Simulation summary

HSE predicts that Cu at the Ga position in zinc-blende gallium antimonide (F-43m, no. 216) (net spin 1 μB at charge -1 and 0 μB at charge -2) (remark: depends on the cell's size; such barriers missed their lab check, and real ones can be far lower) has an electron capture barrier Eb (classical, CCD, initial charge state q = -1) of 0.85 eV, a Marcus barrier for electron capture in charge state -1 of 1.76 eV and a Marcus barrier for hole capture in charge state -2 of 0.28 eV.

r²SCAN predicts that Si at the coincidence interface of Ir(111) with bcc Ta(110) (one solute atom per 0.77 nm², matched at 6:5 surface cells, rotated by 19.5°, Ta strained by 0.8% and -1.3%) (remark: not checked against measurements; an idealized interface, with no sites tried inside the Ta; the conductor would break within itself first) has a surface segregation energy of the solute at the Ta fracture surface relative to a substitutional site in bulk Ir (negative = favorable) of -0.35 eV.

harmonic transition-state theory on r2SCAN+rVV10//rev-vdW-DF2 gives the formation of NiCl* and Cl* from NiCl2* on the Ni/Si-terminated NiSi(111) slab with H preadsorbed at an areal density of 2.6 nm⁻² (1.16 nm² cell) (remark: the same calculation in rev-vdW-DF2 missed its lab check on clean surfaces' barriers; the layer rearranges into a higher form than its reference, and a lower one may exist; it may split as it lands) a base-10 logarithm of the forward reaction rate constant in s⁻¹ at 200 °C of 5.9, a base-10 logarithm of the forward reaction rate constant in s⁻¹ at 300 °C of 7.1 and a base-10 logarithm of the forward reaction rate constant in s⁻¹ at 400 °C of 7.9.

HSE06 (relaxed in HSE06) gives O_i defect in amorphous In-Ga-Zn oxide, cation ratio In:Ga:Zn = 5:1:3 (mean over sites) (remark: a learned potential made the glass; not checked against measurements; it may sooner change its charge at most sites; a lower hop is often missed) a lowest single-hop barrier (charge -2, the spare oxide ion moves on) of 0.98 eV and a lowest single-hop barrier (charge 0, the O-O bond passes to another pair of O) of 1.44 eV.

r2SCAN on HSE06 geometries gives vanadium (V, which isn't a vacancy) on Y's site in cubic Y2O3 (Ia-3) (charge -1, spin 3/2, on the Y site with 6 O at a mean 2.28 Å, about S6 symmetry, nucleus: Y with 6 O at 2.23 to 2.33 Å, 3.45 Å from the atom with the most spin, mean of 6 alike) (remark: hardly checked against measurements for such a metal; the isotropic part lacks core polarization) an isotropic hyperfine constant a of yttrium-89 of -0.94 MHz and a ⁸⁹Y dipolar hyperfine coupling constant T (A∥ = A_iso + 2T) of -0.08 MHz.

rev-vdW-DF2 predicts that interstitial carbon just below the silicon-terminated (021) surface of ZrSi2 (axes c < a < b, 1.6 C atoms/nm², most stable site up to 2.58 Å deep) (remark: a host atom moved far off its site) has a vertical position of C above the clean surface's outermost atoms of -0.57 Å, a nearest-neighbor C–Si distance of 1.86 Å and a C Bader charge of -2.23 e.

r²SCAN predicts that Sn-doped cubic SrTiO3 (Pm-3m) with 12.5% of the Ti sites substituted (2.1×10²¹ cm⁻³) (periodic array of neutral dopants, at the undoped r2SCAN lattice, no spin-orbit coupling) (remark: the same calculation in HSE06 missed its lab check; forms that distort the whole host were lower) has a theoretical bandgap shift upon doping, measured between the host-like band edges of 0.117 eV.

ωB97M-V/C-PCM//B3LYP-D4 gives the aqueous cleavage of the Si-O bond of Si(OH)3-OCH3 (a cluster model of deposited SiO2) by water (helped by H3PO4) (3 further explicit waters, etchant at 1 mol/L, associative path) (remark: this method missed its lab check) a Gibbs energy of activation at 25 °C taken as the largest increase from the reactants or any preceding minimum of 73.9 kJ/mol and a decadic logarithm of the Eyring–Polanyi rate per bond in s⁻¹ at 25 °C with etchant at 1 mol dm⁻³ of -0.1.

DD-PBE0 on HSE06 geometries predicts that Ba on Zr's site in monoclinic ZrO2 (P21/c) (charge -1, spin 1/2, about C1 symmetry, nucleus: Zr with 7 O at 2.05 to 2.23 Å, 2.19 Å from the atom with the most spin) (remark: this charge is never the stable one; the isotropic part is numerically unsure by about 3 MHz; the isotropic part lacks core polarization) has an isotropic component of the ⁹¹Zr hyperfine tensor of 5.37 MHz.

HSE06 on r2SCAN geometries predicts that a Ga atom (neighbours O at 1.80, 1.80 and 1.92 Å; nearest metal Ga at 2.80 Å; 1.65 Å from the defect) with the most spin in its sphere at an O vacancy with one H 3.6 Å away (charge 0; as H on metal; the missing O was bonded to 2 Ga and 1 Zn; the metals nearest to the vacant site are Ga at 1.6 Å, Ga at 1.8 Å, Zn at 2.1 Å, Ga at 3.2 Å and Ga at 3.3 Å) in amorphous Ga-Zn oxide (Ga:Zn = 2:1) (remark: not checked against measurements; a learned potential made the glass; this method's Ga and In couplings were 30 to 70% too small in two measured radicals; the isotropic part lacks core polarization; this form is never the stable one in HSE06) has an a_iso for ⁶⁹Ga of 1062 MHz, a ⁶⁹Ga hyperfine tensor principal component with the smallest absolute value of 993 MHz, a ⁶⁹Ga hyperfine coupling Ayy (intermediate-magnitude principal value) of 995 MHz and a principal ⁶⁹Ga hyperfine coupling constant of largest magnitude of 1197 MHz.

DD-PBE0 on HSE06 geometries gives the complex formed by Ca at the Al position and B at the Al position in wurtzite aluminum nitride (P63mc, no. 186) (charge +1, spin 1, about C1 symmetry, nucleus: Al with 4 N at 1.87 to 1.90 Å, 4.31 Å from the atom with the most spin) a ²⁷Al CQ of 6.66 MHz and a site spin magnetisation (Voronoi-cell integration) of -0.005 electrons.

r2SCAN+rVV10 predicts that an unsupported GaN(110) film (NaCl structure, Fm-3m, 9 cation layers) (bare) (remark: this method missed its lab check; it may have no barrier to the lower form; only metastable) has a Δd_1,2/d_bulk (cation layers counted from the surface, average of both surfaces) of -12.9 %, a Δd_2,3/d_bulk (cation layers counted from the surface, average of both surfaces) of 9.4 %, a Δd_3,4/d_bulk (cation layers counted from the surface, average of both surfaces) of -3.6 % and a Δd_4,5/d_bulk (cation layers counted from the surface, average of both surfaces) of 1.1 %.

HSE predicts that Si at the P position in 3C-gallium phosphide (net spin 1 μB at charge 0 and 0 μB at charge -1) (remark: from an extrapolated curve; such values missed their lab check) has a Franck–Condon shift dFC in charge state 0, from the geometry of charge state -1 of 0.10 eV and a Huang–Rhys factor on the q = 0 potential energy surface, starting from the q = -1 structure of 4.8.

LAK on r2SCAN geometries predicts that a Ga atom (bonded to 4 O; 2.88 Å from the defect) at interstitial H (charge +1; as a hydroxyl; nearest metals Ga at 2.4 Å, Ga at 2.5 Å, In at 2.6 Å, Ga at 2.9 Å and In at 3.3 Å) in non-crystalline In-Ga oxide of metal composition In:Ga = 1:2 (remark: such values missed their lab check; a learned potential made the glass; includes a lasting rearrangement of the glass) has a ⁷¹Ga quadrupole coupling constant (C_Q) of 17.8 MHz.

PBEsol on r2SCAN geometries gives Bi at the Pd position in palladium silicide (P-62m, no. 189) (the lowest of the inequivalent sites, rich limits set by the pure elements or spontaneous vacancies, ignoring other compounds) (remark: not checked against measurements) a defect formation energy of dissolved Bi, Pd-rich chemical potentials, bulk Bi reference of 2.49 eV and a defect formation energy of dissolved Bi, Si-rich chemical potentials, bulk Bi reference of 1.34 eV.

LAK on r2SCAN geometries gives an O atom (bonded to 2 In and 2 Ga; 3.06 Å from the defect) at interstitial H (charge -1; as a hydroxyl; nearest metals Zn at 2.2 Å, In at 2.4 Å, In at 2.6 Å, In at 2.8 Å and Ga at 3.3 Å) in amorphous phase of In-Ga-Zn-O with 2:3:1 cation stoichiometry (remark: such values missed their lab check; a learned potential made the glass; metals trap two of the electrons, and in HSE06 such forms are almost never as stable as charge +1) a ¹⁷O quadrupolar coupling constant C_Q of 3.14 MHz.

r2SCAN+rVV10 predicts that a shorted capacitor of polar (Pca21) Hf0.5Zr0.5O2 (001) between O-ended RuO2(100) electrodes (8 cation planes thick, ordered alloy, rutile RuO2 strained to fit the film, abrupt single-domain model, polarization counted from cubic fluorite, with 1/2 O removed and 1/2 N added for each outermost cation at its top interface, polarized away from the top interface, at the interface that the polarization points toward) (remark: not checked against measurements; an electrode reconstructed; the film reconstructed here) has an interlayer spacing between the last cation layer of the film and the first electrode layer of 1.47 Å, an electrode rumpling (first atomic layer) of 0.54 Å, an areal Bader charge density of the nearer half of the electrode of -2.44 e/nm², an average net Bader charge of the outermost O in the film of -1.15 e and a z(outermost O) − z(outermost cations) in the film (z pointing outward) of 1.25 Å.

ωB97X-D3(BJ) predicts that the OAT transition state for Pt(CH3)2(CO) + N2O giving PtO(CH3)2(CO) + N2 in the gas phase (singlet path) has a breaking N–O bond length of 1.66 Å, a breaking-bond N-O MBO of 0.49, an incipient Pt–O bond distance of 1.97 Å and a Mayer bond order of the incipient Pt···O bond of 0.80.

PW6B95-D3(BJ)//ωB97X-D3(BJ) predicts that the gas-phase protolysis Rh(CH2CHCH2)(CO)2 + HBr → RhBr(CO)2 + CH3CHCH2 (remark: the same calculation in ωB97M-V missed its lab check on transition metals' reaction enthalpies) has an enthalpy change from reactants to products at 298 K of 7.5 kJ/mol.

ωB97X-D3(BJ) predicts that the reaction of MoBr4 with HCl to form MoBr3Cl and HBr in the gas phase has a reaction entropy change ΔS at 298 K and a pressure of 1 bar of 15.5 J/(mol K) and a ZPE contribution to the enthalpy of reaction of -0.7 kJ/mol.

harmonic transition-state theory on rev-vdW-DF2 predicts that the conversion of surface-bound HCOOH to surface-bound CHOH and one O adatom on Mo(110) with acac preadsorbed at an areal density of 2.3 nm⁻² (1.75 nm² cell, acac: acetylacetonate) (remark: this method missed its lab check on clean surfaces' barriers; the layer has a lower arrangement that the search missed) has a base-10 logarithm of the forward reaction rate constant in s⁻¹ at 200 °C of 11.8, a base-10 logarithm of the forward reaction rate constant in s⁻¹ at 300 °C of 12.0, a base-10 logarithm of the forward reaction rate constant in s⁻¹ at 400 °C of 12.2 and a base-10 logarithm of the per-site reverse rate constant in s⁻¹ at 300 °C and unit coverages of -1.9.

LC-ωPBE-D3(BJ)/SMD//B3LYP-D4 gives the Si-Si bond of Si(OH)F-Si on an edge of an H-terminated ten-atom silicon cluster (a (100) surface model), oxidized by peroxyacetic acid in the presence of HF in water (3 further explicit waters, etchant at 1 mol/L, its parts already together, an alternative to the lowest path found, multistep oxidation) (remark: this method missed its lab check) a Gibbs energy of activation at 25 °C taken as the largest increase from the reactants or any preceding minimum of 83.7 kJ/mol.

optB88-vdW//rev-vdW-DF2 gives H2O2* decomposition to 2 OH* on the (111) surface of rhodium already carrying 1.9 cyclopentadienyl (Cp) groups per square nanometer (1.57 nm² cell) (remark: the same calculation in rev-vdW-DF2 missed its lab check on clean surfaces' barriers) an activation barrier relative to the adsorbed reactant of 0.00 eV and an activation energy of the reverse reaction from the separately adsorbed products of 2.78 eV.

rev-vdW-DF2 predicts that the band of the Mo-O stretch of O bonded to Mo and two Ti (one mode per cell) at the reacting site before the step MoO2Cl* → MoO2* + Cl* (earlier: MoO2Cl2 dissociates at its bond to Cl) on bare anatase TiO2(101) (1.2 nm² cell) (remark: such values missed their lab check in r2SCAN+rVV10) has a harmonic frequency ω of 756 cm^-1.